With r2SCAN+rVV10, we obtain for trigonal SrBe2P2 [#164] a formation energy of -0.81 eV per atom.